| formula | symmetry | system | functional | result |
|---|---|---|---|---|
| AlV(BO3)2 | R-3 | temperature: 300, grain: 20 | HSE06 hybrid DFT | relative contribution of four-phonon processes to the scattering of heat-carrying modes at 300 K, from the Boltzmann transport equation with HSE06 2.6 %; HSE06 BTE mean free path Λ_50 at 50% thermal conductivity accumulation at 300 K 46.5 nm |
| Cu5ZnPt2O8 | Immm | temperature: 300 | HSE06 hybrid DFT | relative contribution of four-phonon processes to the scattering of heat-carrying modes at 300 K, from the Boltzmann transport equation with HSE06 14.2 %; HSE06 BTE mean free path Λ_50 at 50% thermal conductivity accumulation at 300 K 80.3 nm |
| CuPdO₂ | Pmna, #53 | temperature: 300 | HSE06 hybrid DFT | relative contribution of four-phonon processes to the scattering of heat-carrying modes at 300 K, from the Boltzmann transport equation with HSE06 8.0 %; HSE06 BTE mean free path Λ_50 at 50% thermal conductivity accumulation at 300 K 199.8 nm; HSE06 isotope effect P = κ_pure/κ_nat − 1 on the lattice thermal conductivity at 300 K 7.0 % |
| Mg4VO5 | I4/mmm | temperature: 300 | HSE06 hybrid DFT | relative contribution of four-phonon processes to the scattering of heat-carrying modes at 300 K, from the Boltzmann transport equation with HSE06 7.9 %; HSE06 BTE mean free path Λ_50 at 50% thermal conductivity accumulation at 300 K 33.6 nm; HSE06 isotope effect P = κ_pure/κ_nat − 1 on the lattice thermal conductivity at 300 K 5.2 % |
| TlIr₃Sb₂Te₆ | C2/m, #12 | temperature: 300 | HSE06 hybrid DFT | relative contribution of four-phonon processes to the scattering of heat-carrying modes at 300 K, from the Boltzmann transport equation with HSE06 19.3 %; HSE06 BTE mean free path Λ_50 at 50% thermal conductivity accumulation at 300 K 14.5 nm |
| CuCmO₂ | P6₃/mmc, #194 | temperature: 300, grain: 50 | HSE06 hybrid DFT | relative contribution of four-phonon processes to the scattering of heat-carrying modes at 300 K, from the Boltzmann transport equation with HSE06 9.5 %; HSE06 BTE mean free path Λ_50 at 50% thermal conductivity accumulation at 300 K 154.5 nm; ratio of polycrystalline to single-crystal lattice thermal conductivity for 50 nm grains at 300 K in HSE06 34 % |
| Co3CrO6 | R3 | temperature: 300 | HSE06 hybrid DFT | relative contribution of four-phonon processes to the scattering of heat-carrying modes at 300 K, from the Boltzmann transport equation with HSE06 1.1 %; HSE06 BTE mean free path Λ_50 at 50% thermal conductivity accumulation at 300 K 137.5 nm |
| MgSnVO3F3 | P21 | temperature: 300 | HSE06 hybrid DFT | relative contribution of four-phonon processes to the scattering of heat-carrying modes at 300 K, from the Boltzmann transport equation with HSE06 4.3 %; HSE06 BTE mean free path Λ_50 at 50% thermal conductivity accumulation at 300 K 21.3 nm |
| CuZn4O5 | I-4 | temperature: 300 | HSE06 hybrid DFT | relative contribution of four-phonon processes to the scattering of heat-carrying modes at 300 K, from the Boltzmann transport equation with HSE06 14.0 %; HSE06 BTE mean free path Λ_50 at 50% thermal conductivity accumulation at 300 K 21.7 nm; HSE06 isotope effect P = κ_pure/κ_nat − 1 on the lattice thermal conductivity at 300 K 1.5 % |
| MoGeAs | C2/m, #12 | temperature: 300 | HSE06 hybrid DFT | relative contribution of four-phonon processes to the scattering of heat-carrying modes at 300 K, from the Boltzmann transport equation with HSE06 3.3 %; HSE06 BTE mean free path Λ_50 at 50% thermal conductivity accumulation at 300 K 48.4 nm; HSE06 isotope effect P = κ_pure/κ_nat − 1 on the lattice thermal conductivity at 300 K 9.6 % |
| Cr4Al | R-3m | temperature: 300 | HSE06 hybrid DFT | relative contribution of four-phonon processes to the scattering of heat-carrying modes at 300 K, from the Boltzmann transport equation with HSE06 7.0 %; HSE06 BTE mean free path Λ_50 at 50% thermal conductivity accumulation at 300 K 53.7 nm |
| KFeS2 | P21/c | temperature: 300 | HSE06 hybrid DFT | relative contribution of four-phonon processes to the scattering of heat-carrying modes at 300 K, from the Boltzmann transport equation with HSE06 21.0 %; HSE06 BTE mean free path Λ_50 at 50% thermal conductivity accumulation at 300 K 2.9 nm |
| Na₂PbNiO₄ | P2/m, #10 | temperature: 300 | HSE06 hybrid DFT | relative contribution of four-phonon processes to the scattering of heat-carrying modes at 300 K, from the Boltzmann transport equation with HSE06 7.0 %; HSE06 BTE mean free path Λ_50 at 50% thermal conductivity accumulation at 300 K 19.0 nm |
| CrGeO₃ | P-31m, #162 | temperature: 300 | HSE06 hybrid DFT | relative contribution of four-phonon processes to the scattering of heat-carrying modes at 300 K, from the Boltzmann transport equation with HSE06 2.3 %; HSE06 BTE mean free path Λ_50 at 50% thermal conductivity accumulation at 300 K 281.1 nm; HSE06 isotope effect P = κ_pure/κ_nat − 1 on the lattice thermal conductivity at 300 K 4.0 % |
| La₃VO₆ | Cmc2₁, #36 | temperature: 300 | HSE06 hybrid DFT | relative contribution of four-phonon processes to the scattering of heat-carrying modes at 300 K, from the Boltzmann transport equation with HSE06 9.5 %; HSE06 BTE mean free path Λ_50 at 50% thermal conductivity accumulation at 300 K 25.8 nm |
| fayalite (Fe₂SiO₄) | - | temperature: 300 | HSE06 hybrid DFT | relative contribution of four-phonon processes to the scattering of heat-carrying modes at 300 K, from the Boltzmann transport equation with HSE06 10.0 %; HSE06 BTE mean free path Λ_50 at 50% thermal conductivity accumulation at 300 K 11.6 nm |
| Ba₆Gd₂Te₃O₁₈ | R-3m, #166 | temperature: 300 | HSE06 hybrid DFT | relative contribution of four-phonon processes to the scattering of heat-carrying modes at 300 K, from the Boltzmann transport equation with HSE06 26.1 %; HSE06 BTE mean free path Λ_50 at 50% thermal conductivity accumulation at 300 K 1.9 nm |
| NiPd2O3 | Cccm | temperature: 300 | HSE06 hybrid DFT | relative contribution of four-phonon processes to the scattering of heat-carrying modes at 300 K, from the Boltzmann transport equation with HSE06 14.8 %; HSE06 BTE mean free path Λ_50 at 50% thermal conductivity accumulation at 300 K 181.0 nm; HSE06 isotope effect P = κ_pure/κ_nat − 1 on the lattice thermal conductivity at 300 K 7.6 % |
| Mg₃VO₄ | Pm-3m, #221 | temperature: 300 | HSE06 hybrid DFT | relative contribution of four-phonon processes to the scattering of heat-carrying modes at 300 K, from the Boltzmann transport equation with HSE06 7.4 %; HSE06 BTE mean free path Λ_50 at 50% thermal conductivity accumulation at 300 K 95.0 nm |
| BeNiO₂ | P3m1, #156 | temperature: 300, grain: 20 | HSE06 hybrid DFT | relative contribution of four-phonon processes to the scattering of heat-carrying modes at 300 K, from the Boltzmann transport equation with HSE06 8.8 %; HSE06 BTE mean free path Λ_50 at 50% thermal conductivity accumulation at 300 K 19.3 nm |
| VOF | I4/m, #87 | temperature: 300 | HSE06 hybrid DFT | relative contribution of four-phonon processes to the scattering of heat-carrying modes at 300 K, from the Boltzmann transport equation with HSE06 5.5 %; HSE06 BTE mean free path Λ_50 at 50% thermal conductivity accumulation at 300 K 27.2 nm |
| MgNiO₂ | R-3m, #166 | temperature: 300 | HSE06 hybrid DFT | relative contribution of four-phonon processes to the scattering of heat-carrying modes at 300 K, from the Boltzmann transport equation with HSE06 6.2 %; HSE06 BTE mean free path Λ_50 at 50% thermal conductivity accumulation at 300 K 45.5 nm; HSE06 isotope effect P = κ_pure/κ_nat − 1 on the lattice thermal conductivity at 300 K 5.5 % |
| MgNi₃O₄ | Pm-3m, #221 | temperature: 300 | HSE06 hybrid DFT | relative contribution of four-phonon processes to the scattering of heat-carrying modes at 300 K, from the Boltzmann transport equation with HSE06 5.9 %; HSE06 BTE mean free path Λ_50 at 50% thermal conductivity accumulation at 300 K 521.5 nm |
| Mg7CrS8 | I4/mmm | temperature: 300 | HSE06 hybrid DFT | relative contribution of four-phonon processes to the scattering of heat-carrying modes at 300 K, from the Boltzmann transport equation with HSE06 15.4 %; HSE06 BTE mean free path Λ_50 at 50% thermal conductivity accumulation at 300 K 70.8 nm |
| cubic Gd₂Ge₂O₇ | - | temperature: 300 | HSE06 hybrid DFT | relative contribution of four-phonon processes to the scattering of heat-carrying modes at 300 K, from the Boltzmann transport equation with HSE06 8.6 %; HSE06 BTE mean free path Λ_50 at 50% thermal conductivity accumulation at 300 K 53.8 nm |
| SrCrF₅ | C2/c, #15 | temperature: 300 | HSE06 hybrid DFT | relative contribution of four-phonon processes to the scattering of heat-carrying modes at 300 K, from the Boltzmann transport equation with HSE06 28.1 %; HSE06 BTE mean free path Λ_50 at 50% thermal conductivity accumulation at 300 K 6.1 nm |
| BiNiO4 | I41md | temperature: 300 | HSE06 hybrid DFT | relative contribution of four-phonon processes to the scattering of heat-carrying modes at 300 K, from the Boltzmann transport equation with HSE06 7.1 %; HSE06 BTE mean free path Λ_50 at 50% thermal conductivity accumulation at 300 K 40.9 nm |
| CuBeF₄ | C2/c, #15 | temperature: 300 | HSE06 hybrid DFT | relative contribution of four-phonon processes to the scattering of heat-carrying modes at 300 K, from the Boltzmann transport equation with HSE06 22.1 %; HSE06 BTE mean free path Λ_50 at 50% thermal conductivity accumulation at 300 K 12.5 nm |
| Ba₂CuMoO₆ | Cmc2₁, #36 | temperature: 300 | HSE06 hybrid DFT | relative contribution of four-phonon processes to the scattering of heat-carrying modes at 300 K, from the Boltzmann transport equation with HSE06 8.0 %; HSE06 BTE mean free path Λ_50 at 50% thermal conductivity accumulation at 300 K 11.9 nm |
| TaVO₄ | I4₁md, #109 | temperature: 300 | HSE06 hybrid DFT | relative contribution of four-phonon processes to the scattering of heat-carrying modes at 300 K, from the Boltzmann transport equation with HSE06 5.3 %; HSE06 BTE mean free path Λ_50 at 50% thermal conductivity accumulation at 300 K 74.0 nm |
| ZnCoSe₂ | P-4m2, #115 | temperature: 300 | HSE06 hybrid DFT | relative contribution of four-phonon processes to the scattering of heat-carrying modes at 300 K, from the Boltzmann transport equation with HSE06 12.8 %; HSE06 BTE mean free path Λ_50 at 50% thermal conductivity accumulation at 300 K 123.3 nm |
| Cu₄Be₁₀AuGa₅S₂₀ | I-4, #82 | temperature: 300 | HSE06 hybrid DFT | relative contribution of four-phonon processes to the scattering of heat-carrying modes at 300 K, from the Boltzmann transport equation with HSE06 11.9 %; HSE06 BTE mean free path Λ_50 at 50% thermal conductivity accumulation at 300 K 38.7 nm |